Relaxed structures from a DFT study of a Si dangling bond (backed by three C) near the interface of SiO2 on the polar faces of 4H-SiC

They can include metastable forms and reference structures, such as a clean host or a free molecule. Learned potentials proposed many of the starting structures, and made any amorphous part.

A reaction's end (C91H10O63SSi120), relaxed in r2SCAN:
285
Lattice="11.0972 0 0 -0.4268 11.089 0 -0.8096 0.6209 25.9901" pbc="T T T"
C 4.07 4.628 0.507
C 4.937 1.629 0.636
C 3.177 7.619 0.615
C 10.856 0.106 0.747
C 7.967 1.035 0.722
C 1.893 2.377 0.746
C 0.978 5.296 0.715
C 6.164 6.857 0.69
C 8.281 9.021 0.689
C 2.323 10.554 0.744
C 10.02 3.045 0.77
C 7.039 3.884 0.765
C 9.189 6.061 0.801
C 0.189 8.283 0.788
C 5.308 9.81 0.77
Si 3.632 2.891 1.226
Si 2.76 5.847 1.16
Si 6.602 2.169 1.334
Si 5.747 5.125 1.287
Si 7.86 7.316 1.339
Si 4.883 8.079 1.321
Si 1.901 8.812 1.328
Si 7.038 10.315 1.256
Si 4.038 11.037 1.348
Si 1.464 0.655 1.364
Si 0.612 3.573 1.369
Si 8.744 4.311 1.375
Si -0.219 6.58 1.421
Si 9.988 9.494 1.362
Si 9.639 1.359 1.479
C 2.756 5.838 3.114
C 1.473 0.663 3.245
C 6.6 2.145 3.221
C 3.625 2.892 3.152
C 0.624 3.603 3.248
C 8.741 4.351 3.249
C 5.735 5.106 3.186
C 7.881 7.313 3.222
C 4.883 8.066 3.204
C 1.91 8.8 3.218
C 10.005 9.515 3.244
C 7.039 10.306 3.177
C 4.039 11.03 3.228
C 9.607 1.382 3.315
C -0.216 6.566 3.275
Si 6.176 0.423 3.847
Si 3.189 1.172 3.844
Si 5.315 3.381 3.83
Si 2.345 4.12 3.809
Si 7.444 5.589 3.843
Si 4.454 6.335 3.812
Si 1.502 7.067 3.839
Si 6.597 8.565 3.823
Si 0.215 1.89 3.906
Si 8.304 2.627 3.876
Si 10.451 4.838 3.878
Si 9.587 7.799 3.875
Si 3.611 9.301 3.852
Si 0.624 10.021 3.866
Si 8.731 10.745 3.884
C 6.174 0.412 5.74
C 3.188 1.167 5.747
C 5.317 3.375 5.731
C 2.347 4.12 5.722
C 7.447 5.591 5.735
C 4.458 6.338 5.717
C 1.497 7.069 5.736
C 6.594 8.56 5.724
C 3.611 9.298 5.747
C 0.205 1.893 5.782
C 8.302 2.627 5.757
C 10.448 4.845 5.758
C 9.589 7.803 5.758
C 0.626 10.025 5.762
C 8.729 10.75 5.766
Si 5.734 5.106 6.35
Si 1.486 0.664 6.392
Si 9.583 1.391 6.375
Si 6.59 2.133 6.365
Si 3.617 2.888 6.374
Si 0.644 3.624 6.371
Si 8.733 4.356 6.362
Si 2.766 5.839 6.371
Si -0.212 6.574 6.362
Si 7.869 7.323 6.353
Si 4.888 8.062 6.36
Si 1.911 8.793 6.379
Si 10.015 9.527 6.388
Si 7.019 10.273 6.383
Si 4.041 11.021 6.378
C 9.581 1.389 8.248
C 6.586 2.124 8.248
C 8.736 4.355 8.241
C 5.73 5.108 8.233
C -0.209 6.579 8.239
C 7.865 7.33 8.229
C 1.483 0.668 8.282
C 3.617 2.882 8.274
C 0.648 3.626 8.25
C 2.762 5.839 8.271
C 4.889 8.061 8.256
C 1.91 8.794 8.271
C 10.014 9.533 8.273
C 7.018 10.277 8.276
C 4.038 11.017 8.274
Si 10.044 3.104 8.844
Si 6.997 3.855 8.829
Si 9.166 6.113 8.821
Si 7.878 0.915 8.906
Si 4.887 1.648 8.926
Si 1.913 2.399 8.917
Si 4.036 4.606 8.908
Si 1.056 5.345 8.907
Si 6.167 6.829 8.88
Si 3.191 7.563 8.909
Si 0.2 8.298 8.896
Si 8.299 9.044 8.896
Si 5.312 9.781 8.913
Si 2.335 10.52 8.908
Si -0.66 11.264 8.9
C 10.056 3.094 10.706
C 6.989 3.846 10.68
C 9.164 6.12 10.671
C 7.881 0.92 10.816
C 1.91 2.408 10.825
C 4.039 4.606 10.814
C 1.053 5.343 10.821
C 6.166 6.827 10.778
C 3.193 7.565 10.816
C 0.193 8.294 10.789
C 8.296 9.044 10.793
C 5.312 9.781 10.818
C 2.329 10.522 10.797
C -0.665 11.273 10.791
C 4.884 1.645 10.852
Si 8.737 4.354 11.097
Si 1.474 0.674 11.405
Si 9.59 1.424 11.446
Si 6.606 2.159 11.44
Si 5.771 5.088 11.38
Si -0.258 6.561 11.403
Si 7.88 7.298 11.386
Si 1.898 8.798 11.416
Si 10.013 9.545 11.393
Si 7.021 10.279 11.436
Si 3.608 2.894 11.489
Si 0.608 3.622 11.459
Si 2.768 5.841 11.455
Si 4.901 8.057 11.459
Si 4.025 10.996 11.472
C 8.747 4.339 12.82
C 1.476 0.676 13.263
C 5.813 5.074 13.257
C -0.29 6.537 13.316
C 7.893 7.269 13.287
C 1.877 8.795 13.29
C 10.012 9.565 13.265
C 7.019 10.28 13.327
C 9.585 1.453 13.426
C 6.618 2.17 13.37
C 3.596 2.908 13.442
C 0.573 3.627 13.421
C 2.79 5.853 13.362
C 4.915 8.052 13.402
C 4.021 10.977 13.397
Si 7.625 5.428 13.788
Si 9.585 7.828 13.838
Si 8.346 2.871 13.864
Si 10.193 4.785 13.864
Si 4.563 6.294 13.929
Si 1.427 7.069 13.902
Si 0.618 10.045 13.886
Si 8.724 10.784 13.934
Si 6.167 0.428 13.965
Si 3.165 1.143 13.957
Si 0.226 1.875 13.994
Si 5.354 3.408 13.959
Si 2.279 4.177 14.039
Si 6.652 8.529 13.962
Si 3.554 9.216 14.028
C 8.657 4.364 15.137
H 1.291 7.152 15.35
O 9.502 7.997 15.473
O 0.663 10.213 15.534
O 6.062 0.446 15.585
O 2.956 1.023 15.589
O 5.537 3.623 15.59
O 4.843 6.162 15.554
O 6.957 8.582 15.601
O 3.321 8.957 15.647
O 8.711 10.543 15.575
O 0.426 1.661 15.655
O 2.161 4.388 15.663
Si 8.44 9.041 16.148
Si 1.528 0.547 16.22
H 8.588 4.37 16.221
H 10.02 6.462 16.398
Si 5.226 4.911 16.531
S -0.356 5.524 17.031
Si 6.206 0.769 17.149
H 10.381 1.853 17.095
Si 2.444 5.109 17.1
O 2.521 6.732 17.083
Si 3.091 8.248 17.104
O 7.437 1.794 17.336
O 3.937 4.567 17.433
O 4.864 1.475 17.739
O 6.305 5.279 17.68
O 8.712 8.943 17.714
O 4.556 8.204 17.762
O 1.225 11.501 17.82
H 0.099 6.422 17.912
O 6.054 10.437 17.893
O 10.015 1.635 17.963
O 2.09 9.092 18.073
Si 8.577 2.169 18.423
O 1.654 4.568 18.412
O 8.597 3.777 18.649
Si 5.537 9.101 18.654
O 8.836 6.535 18.861
Si 1.477 10.327 18.937
Si 8.325 8.051 19.009
O 6.725 8.119 19.112
Si 4.561 2.201 19.161
Si 5.843 5.042 19.267
O 2.995 2.532 19.366
O 5.473 3.479 19.435
Si 8.617 5.098 19.588
O 0.055 10.017 19.633
Si 1.928 3.673 19.733
H 4.77 5.936 19.688
O 8.178 1.376 19.78
O 4.773 9.534 19.991
O 0.518 3.037 20.225
O 7.136 5.248 20.228
O 2.479 10.699 20.178
O 5.013 1.134 20.28
O 8.989 8.705 20.309
O 9.769 4.907 20.699
Si 4.033 10.77 20.687
Si -0.99 9.738 20.835
O 2.476 4.601 20.973
Si 8.679 1.171 21.296
Si -0.536 3.634 21.319
O 9.332 11.049 21.378
O 9.479 2.518 21.725
O 1.067 6.683 21.756
O -0.202 9.022 22.055
O 7.357 0.915 22.218
Si 1.654 5.237 22.221
O 4.503 10.674 22.235
O 0.392 4.23 22.531
Si 0.207 7.635 22.748
Si 5.622 11.52 23.07
O 9.971 6.804 23.194
O 2.513 5.526 23.56
O 5.231 1.576 23.832
O 1.147 7.919 24.041
O 8.839 4.461 24.089
O 4.1 3.699 24.214
O 9.775 2.029 24.302
O 5.085 5.982 24.309
O 3.944 8.177 24.258
O 6.684 8.239 24.267
O 2.397 10.112 24.324
O 8.71 10.373 24.321
O 6.157 10.643 24.305
O 0.005 11.229 24.32
O 2.627 1.577 24.353
Si 9.597 5.878 24.46
Si 3.685 5.173 24.621
Si 4.077 2.203 24.743
Si 5.328 7.508 24.811
Si 2.45 8.556 24.757
Si 7.32 9.665 24.826
Si 1.505 11.313 24.892
Si 9.638 11.622 24.872
Si 8.807 3.12 25.032
O 7.456 2.135 25.313
O -0.088 5.663 25.274
O 8.555 6.764 25.342
H 1.003 3.01 25.64
H 6.26 4.495 25.66
H -0.64 8.856 25.683
H 4.465 10.441 25.668

A reaction's end (C91H10O63SSi120), relaxed in r2SCAN:
285
Lattice="11.0972 0 0 -0.4268 11.089 0 -0.8096 0.6209 25.9901" pbc="T T T"
C 4.07 4.628 0.514
C 4.935 1.629 0.635
C 3.174 7.619 0.617
C 7.964 1.036 0.722
C 1.89 2.377 0.747
C 0.975 5.296 0.716
C 6.162 6.858 0.692
C 8.28 9.022 0.69
C 2.32 10.554 0.744
C 10.854 0.105 0.751
C 10.017 3.046 0.772
C 7.036 3.885 0.767
C 9.186 6.062 0.802
C 0.186 8.283 0.789
C 5.306 9.81 0.771
Si 3.63 2.891 1.228
Si 2.757 5.847 1.162
Si 6.599 2.169 1.335
Si 5.745 5.125 1.292
Si 7.857 7.316 1.341
Si 4.88 8.08 1.322
Si 1.898 8.812 1.329
Si 7.035 10.316 1.257
Si 4.036 11.037 1.349
Si 1.462 0.656 1.366
Si 0.609 3.574 1.37
Si 8.741 4.312 1.378
Si -0.222 6.58 1.423
Si 9.986 9.493 1.365
Si 9.636 1.359 1.481
C 2.751 5.838 3.115
C 1.469 0.662 3.246
C 6.596 2.145 3.222
C 3.621 2.891 3.154
C 0.62 3.603 3.249
C 5.732 5.106 3.188
C 7.877 7.314 3.223
C 4.879 8.066 3.205
C 1.906 8.799 3.218
C 10.001 9.515 3.246
C 7.035 10.306 3.178
C 4.035 11.03 3.228
C 9.603 1.382 3.316
C 8.737 4.351 3.25
C -0.221 6.566 3.276
Si 6.172 0.423 3.847
Si 3.185 1.172 3.845
Si 5.311 3.38 3.832
Si 2.341 4.12 3.81
Si 7.441 5.589 3.845
Si 4.449 6.335 3.813
Si 1.497 7.067 3.84
Si 6.592 8.565 3.825
Si 0.211 1.89 3.907
Si 8.3 2.627 3.877
Si 10.446 4.838 3.879
Si 9.583 7.799 3.877
Si 3.607 9.301 3.852
Si 0.619 10.021 3.867
Si 8.727 10.745 3.885
C 6.169 0.411 5.74
C 3.183 1.166 5.747
C 5.312 3.375 5.732
C 2.342 4.12 5.722
C 7.442 5.59 5.736
C 4.452 6.337 5.717
C 1.492 7.068 5.736
C 6.589 8.56 5.724
C 3.606 9.297 5.747
C 0.2 1.892 5.782
C 8.297 2.626 5.757
C 10.442 4.844 5.758
C 9.584 7.802 5.759
C 0.62 10.024 5.762
C 8.723 10.749 5.766
Si 1.48 0.663 6.392
Si 9.578 1.39 6.376
Si 6.585 2.132 6.366
Si 3.611 2.887 6.375
Si 0.639 3.624 6.371
Si 8.727 4.356 6.363
Si 5.728 5.105 6.35
Si 2.761 5.839 6.372
Si -0.217 6.573 6.362
Si 7.864 7.322 6.354
Si 4.883 8.061 6.36
Si 1.906 8.793 6.379
Si 10.009 9.526 6.389
Si 7.014 10.272 6.385
Si 4.036 11.02 6.378
C 9.574 1.388 8.248
C 6.579 2.122 8.247
C 0.641 3.625 8.249
C 8.729 4.354 8.241
C 5.723 5.108 8.233
C -0.215 6.578 8.239
C 7.859 7.329 8.229
C 1.476 0.667 8.282
C 3.61 2.881 8.273
C 2.755 5.838 8.27
C 4.883 8.06 8.256
C 1.904 8.793 8.271
C 10.008 9.531 8.273
C 7.012 10.276 8.277
C 4.032 11.015 8.274
Si 10.037 3.103 8.844
Si 6.989 3.854 8.828
Si 9.159 6.112 8.821
Si 7.871 0.914 8.907
Si 4.88 1.647 8.925
Si 1.905 2.398 8.917
Si 4.029 4.604 8.907
Si 1.049 5.343 8.906
Si 6.161 6.827 8.881
Si 3.185 7.562 8.909
Si 0.194 8.297 8.896
Si 8.293 9.042 8.898
Si 5.306 9.78 8.913
Si 2.329 10.52 8.907
Si -0.667 11.263 8.9
C 10.048 3.092 10.706
C 6.979 3.844 10.678
C 9.156 6.119 10.67
C 7.873 0.919 10.818
C 4.875 1.644 10.848
C 1.9 2.407 10.824
C 4.031 4.604 10.811
C 1.045 5.341 10.819
C 6.16 6.825 10.778
C 3.187 7.563 10.815
C 0.187 8.293 10.788
C 8.29 9.041 10.794
C 5.305 9.779 10.818
C 2.323 10.523 10.795
C -0.673 11.271 10.792
Si 8.727 4.352 11.094
Si 1.466 0.673 11.405
Si 9.581 1.423 11.447
Si 6.595 2.159 11.441
Si 5.761 5.086 11.381
Si -0.265 6.559 11.401
Si 7.874 7.295 11.388
Si 1.892 8.798 11.411
Si 10.007 9.542 11.394
Si 7.014 10.276 11.438
Si 3.598 2.893 11.485
Si 0.597 3.622 11.462
Si 2.76 5.838 11.451
Si 4.896 8.056 11.459
Si 4.019 10.995 11.471
C 8.733 4.335 12.815
C 1.467 0.674 13.263
C 5.799 5.072 13.258
C -0.296 6.533 13.309
C 7.888 7.264 13.29
C 1.874 8.797 13.284
C 10.007 9.561 13.265
C 7.013 10.277 13.329
C 9.574 1.45 13.426
C 6.602 2.169 13.372
C 3.582 2.905 13.43
C 0.559 3.628 13.429
C 2.78 5.849 13.358
C 4.911 8.051 13.402
C 4.016 10.977 13.396
Si 7.61 5.421 13.787
Si 9.583 7.819 13.845
Si 8.328 2.867 13.861
Si 10.168 4.79 13.87
Si 4.551 6.294 13.927
Si 1.425 7.071 13.88
Si 0.611 10.043 13.885
Si 8.72 10.78 13.932
Si 6.161 0.426 13.967
Si 3.158 1.144 13.951
Si 0.216 1.872 13.993
Si 5.332 3.407 13.962
Si 2.271 4.171 14.042
Si 6.65 8.524 13.966
Si 3.553 9.218 14.024
C 8.63 4.355 15.126
H 1.321 7.189 15.33
O 9.52 7.984 15.474
O 0.668 10.21 15.535
O 6.068 0.441 15.59
O 2.954 1.03 15.585
O 5.467 3.62 15.596
O 4.814 6.17 15.551
O 6.97 8.577 15.604
O 3.331 8.97 15.645
O 8.717 10.54 15.574
O 0.416 1.651 15.658
O 2.178 4.359 15.668
Si 8.462 9.028 16.137
Si 1.533 0.546 16.219
H 8.562 4.379 16.209
Si 5.149 4.912 16.535
S -0.093 5.68 16.647
H 10.355 1.713 17.046
Si 2.336 5.136 17.126
O 2.528 6.762 17.094
Si 3.115 8.262 17.104
Si 6.222 0.766 17.151
O 7.441 1.815 17.33
H -0.666 4.734 17.407
O 3.867 4.611 17.457
H -0.343 6.674 17.507
O 6.271 5.262 17.656
O 8.755 8.939 17.704
O 4.876 1.456 17.751
O 4.585 8.224 17.754
O 1.233 11.509 17.821
O 10.021 1.594 17.947
O 6.106 10.44 17.899
O 2.117 9.111 18.069
Si 8.599 2.175 18.398
O 1.634 4.564 18.488
O 8.714 3.802 18.562
Si 5.586 9.094 18.647
O 8.923 6.498 18.79
Si 1.501 10.336 18.936
Si 8.374 8.017 18.974
O 6.772 8.087 19.078
Si 4.579 2.188 19.173
Si 5.845 5.036 19.244
O 3.016 2.517 19.398
O 5.487 3.474 19.43
Si 8.655 5.085 19.563
O 0.082 10.021 19.639
H 4.796 5.936 19.712
O 8.178 1.457 19.785
Si 1.95 3.655 19.78
O 4.837 9.528 19.995
O 7.172 5.236 20.17
O 2.519 10.69 20.17
O 5.05 1.124 20.287
O 0.545 2.999 20.277
O 9.043 8.641 20.287
O 9.779 4.872 20.695
Si 4.071 10.755 20.683
Si -0.98 9.719 20.82
O 2.494 4.576 21.027
Si 8.677 1.173 21.292
Si -0.521 3.612 21.346
O 9.296 11.019 21.325
O 9.501 2.493 21.756
O 1.068 6.677 21.767
O -0.201 9.025 22.059
O 7.358 0.912 22.212
Si 1.655 5.236 22.248
O 4.517 10.659 22.238
O 0.386 4.235 22.559
Si 0.205 7.636 22.752
Si 5.625 11.519 23.071
O 9.966 6.807 23.194
O 2.503 5.537 23.59
O 5.226 1.578 23.822
O 1.14 7.925 24.046
O 8.834 4.461 24.09
O 4.097 3.702 24.214
O 9.774 2.032 24.314
O 5.085 5.984 24.314
O 3.941 8.178 24.26
O 6.679 8.246 24.267
O 2.396 10.113 24.326
O 8.71 10.374 24.321
O 6.161 10.654 24.313
O 0.003 11.232 24.32
O 2.624 1.578 24.353
Si 9.592 5.88 24.46
Si 3.686 5.174 24.633
Si 4.075 2.204 24.74
Si 5.325 7.51 24.814
Si 2.447 8.557 24.759
Si 7.32 9.667 24.829
Si 1.503 11.314 24.892
Si 9.637 11.622 24.878
Si 8.802 3.122 25.036
O 7.449 2.14 25.313
O -0.093 5.666 25.275
O 8.548 6.764 25.342
H 1.001 3.01 25.641
H 6.258 4.497 25.663
H -0.644 8.857 25.684
H 4.462 10.44 25.669

A reaction's end (C91H10O63SSi120), relaxed in r2SCAN:
285
Lattice="11.0972 0 0 -0.4268 11.089 0 -0.8096 0.6209 25.9901" pbc="T T T"
C 4.059 4.632 0.501
C 4.929 1.631 0.635
C 3.167 7.623 0.62
C 7.957 1.039 0.724
C 1.882 2.38 0.746
C 0.967 5.299 0.715
C 6.154 6.861 0.691
C 8.274 9.024 0.693
C 2.313 10.558 0.745
C 10.847 0.109 0.751
C 10.009 3.049 0.772
C 7.028 3.887 0.767
C 9.178 6.064 0.803
C 0.179 8.286 0.791
C 5.298 9.812 0.771
Si 3.622 2.894 1.222
Si 2.749 5.85 1.159
Si 6.591 2.172 1.337
Si 5.735 5.128 1.286
Si 7.849 7.319 1.342
Si 4.873 8.083 1.323
Si 1.891 8.816 1.331
Si 7.029 10.319 1.256
Si 4.029 11.04 1.349
Si 1.455 0.658 1.366
Si 0.601 3.576 1.37
Si 8.733 4.314 1.378
Si -0.23 6.583 1.423
Si 9.979 9.497 1.366
Si 9.629 1.362 1.481
C 2.743 5.84 3.115
C 1.461 0.665 3.248
C 6.587 2.148 3.224
C 3.613 2.894 3.151
C 0.612 3.606 3.25
C 5.722 5.109 3.186
C 7.868 7.316 3.224
C 4.871 8.069 3.206
C 1.897 8.803 3.22
C 9.993 9.518 3.248
C 7.027 10.309 3.179
C 4.027 11.033 3.229
C 9.595 1.385 3.317
C 8.729 4.353 3.251
C -0.229 6.569 3.277
Si 6.163 0.425 3.849
Si 3.177 1.175 3.845
Si 5.302 3.383 3.831
Si 2.333 4.122 3.81
Si 7.431 5.591 3.844
Si 4.44 6.338 3.812
Si 1.489 7.069 3.84
Si 6.584 8.568 3.825
Si 0.203 1.892 3.908
Si 8.291 2.629 3.878
Si 10.438 4.841 3.88
Si 9.574 7.801 3.877
Si 3.598 9.304 3.853
Si 0.611 10.024 3.869
Si 8.718 10.748 3.886
C 6.159 0.413 5.743
C 5.302 3.376 5.732
C 2.333 4.122 5.724
C 7.432 5.592 5.736
C 4.443 6.34 5.717
C 1.483 7.071 5.737
C 6.579 8.562 5.725
C 3.596 9.301 5.749
C 3.174 1.17 5.75
C 0.191 1.894 5.784
C 8.287 2.627 5.759
C 10.433 4.846 5.76
C 9.575 7.804 5.76
C 0.611 10.027 5.765
C 8.714 10.752 5.768
Si 1.471 0.666 6.396
Si 9.569 1.392 6.378
Si 6.575 2.133 6.367
Si 3.602 2.89 6.378
Si 0.63 3.626 6.373
Si 8.718 4.357 6.363
Si 5.718 5.107 6.35
Si 2.751 5.841 6.372
Si -0.227 6.576 6.363
Si 7.854 7.325 6.353
Si 4.872 8.064 6.36
Si 1.896 8.796 6.381
Si 10 9.529 6.39
Si 7.004 10.274 6.386
Si 4.026 11.023 6.381
C 8.719 4.354 8.24
C 5.712 5.108 8.233
C -0.226 6.581 8.241
C 7.848 7.331 8.228
C 1.467 0.669 8.288
C 9.567 1.389 8.251
C 6.569 2.123 8.251
C 3.601 2.884 8.279
C 0.632 3.627 8.253
C 2.745 5.841 8.272
C 4.87 8.063 8.255
C 1.893 8.796 8.274
C 9.999 9.534 8.276
C 7.001 10.277 8.278
C 4.021 11.019 8.28
Si 10.028 3.105 8.847
Si 6.979 3.855 8.829
Si 9.146 6.112 8.818
Si 7.863 0.915 8.907
Si 4.869 1.649 8.934
Si 1.897 2.401 8.921
Si 4.018 4.609 8.912
Si 1.039 5.345 8.906
Si 6.147 6.829 8.876
Si 3.173 7.564 8.91
Si 0.183 8.301 8.899
Si 8.284 9.045 8.897
Si 5.295 9.782 8.915
Si 2.319 10.522 8.914
Si -0.677 11.264 8.907
C 10.039 3.094 10.711
C 6.968 3.844 10.679
C 9.138 6.117 10.666
C 7.868 0.919 10.816
C 1.894 2.411 10.829
C 4.016 4.612 10.824
C 1.033 5.343 10.818
C 6.142 6.826 10.767
C 3.171 7.567 10.818
C 0.176 8.295 10.792
C 8.28 9.044 10.792
C 5.292 9.779 10.821
C 2.312 10.524 10.806
C -0.681 11.271 10.802
C 4.865 1.647 10.864
Si 8.714 4.351 11.097
Si 1.459 0.678 11.413
Si 6.595 2.156 11.441
Si 5.753 5.091 11.38
Si -0.284 6.558 11.389
Si 7.852 7.298 11.376
Si 1.88 8.8 11.422
Si 9.995 9.54 11.405
Si 7.004 10.278 11.435
Si 9.574 1.424 11.455
Si 3.588 2.902 11.5
Si 0.592 3.623 11.461
Si 2.741 5.848 11.461
Si 4.88 8.052 11.457
Si 4.009 10.994 11.484
C 8.718 4.334 12.821
C 1.466 0.686 13.27
C 5.796 5.073 13.255
C -0.325 6.53 13.288
C 7.853 7.27 13.261
C 1.861 8.8 13.305
C 9.996 9.555 13.284
C 7.001 10.278 13.319
C 9.574 1.452 13.441
C 6.614 2.162 13.364
C 0.555 3.632 13.425
C 2.75 5.869 13.385
C 4.89 8.037 13.396
C 4.007 10.973 13.412
C 3.576 2.925 13.466
Si 10.172 4.789 13.846
Si 7.612 5.439 13.789
Si 9.534 7.813 13.848
Si 8.338 2.876 13.883
Si 5.355 3.398 13.943
Si 4.538 6.28 13.937
Si 1.369 7.086 13.889
Si 0.599 10.059 13.895
Si 8.704 10.777 13.937
Si 6.158 0.424 13.974
Si 3.158 1.151 13.966
Si 0.216 1.88 14.008
Si 6.614 8.53 13.953
Si 3.548 9.2 14.048
Si 2.241 4.199 14.069
C 8.698 4.413 15.145
O 9.275 7.896 15.457
O 0.669 10.278 15.533
O 6.066 0.441 15.595
O 2.973 1.062 15.601
O 5.62 3.575 15.561
O 4.787 6.074 15.56
O 6.839 8.628 15.599
O 8.677 10.523 15.57
O 0.443 1.699 15.674
O 2.033 4.505 15.692
O 3.358 8.884 15.659
S 0.813 7.525 15.892
Si 8.345 9.029 16.138
Si 1.552 0.587 16.241
H 8.673 4.454 16.232
H 0.225 6.348 16.177
Si 5.233 4.823 16.513
H 10.414 1.762 17.099
Si 3.152 8.184 17.148
Si 6.256 0.766 17.156
Si 2.532 5.026 17.163
O 7.469 1.824 17.299
O 3.959 4.298 17.364
O 2.832 6.594 17.391
O 6.285 5.258 17.655
O 4.651 8.274 17.736
O 8.714 8.964 17.688
O 4.916 1.447 17.779
O 1.276 11.498 17.833
O 6.179 10.456 17.91
O 10.031 1.533 17.958
O 2.193 9.091 18.11
O 1.569 4.48 18.342
Si 8.622 2.165 18.381
O 8.748 3.787 18.513
O 8.953 6.485 18.678
Si 5.639 9.113 18.656
H 0.304 7.138 18.842
Si 8.406 7.994 18.941
Si 1.54 10.316 18.946
O 6.804 8.083 19.104
Si 4.6 2.204 19.185
Si 5.901 5.031 19.256
O 3.034 2.553 19.376
H 0.715 7.045 19.449
O 5.53 3.475 19.456
Si 8.719 5.086 19.48
O 0.113 10.025 19.641
Si 1.911 3.652 19.705
H 4.833 5.921 19.701
O 8.164 1.465 19.769
O 4.881 9.563 19.994
O 7.247 5.248 20.134
O 0.539 2.97 20.232
O 2.539 10.686 20.19
O 5.034 1.154 20.326
O 9.106 8.588 20.254
O 9.823 4.873 20.635
Si 4.089 10.765 20.694
Si -0.966 9.705 20.8
O 2.435 4.639 20.91
Si 8.676 1.165 21.268
Si -0.516 3.601 21.304
O 9.277 10.995 21.282
O 9.511 2.483 21.73
O 1.059 6.699 21.773
O -0.207 9.04 22.07
O 7.367 0.913 22.209
Si 1.647 5.245 22.198
O 4.534 10.65 22.248
O 0.398 4.223 22.514
Si 0.194 7.648 22.76
Si 5.636 11.523 23.072
O 9.958 6.81 23.196
O 2.522 5.514 23.531
O 5.228 1.579 23.819
O 8.828 4.464 24.089
O 1.131 7.92 24.058
O 4.109 3.702 24.218
O 9.762 2.033 24.31
O 5.081 5.989 24.307
O 3.931 8.178 24.262
O 6.671 8.252 24.268
O 2.386 10.115 24.326
O 8.713 10.37 24.324
O 6.169 10.668 24.323
O -0.001 11.243 24.32
O 2.626 1.581 24.353
Si 9.584 5.882 24.46
Si 3.682 5.176 24.611
Si 4.079 2.204 24.739
Si 5.318 7.514 24.813
Si 2.438 8.561 24.762
Si 7.319 9.67 24.832
Si 1.499 11.32 24.892
Si 9.631 11.626 24.877
Si 8.794 3.124 25.035
O 7.44 2.145 25.315
O -0.101 5.665 25.275
O 8.54 6.766 25.344
H 0.99 3.011 25.641
H 6.25 4.496 25.663
H -0.652 8.861 25.686
H 4.455 10.443 25.669
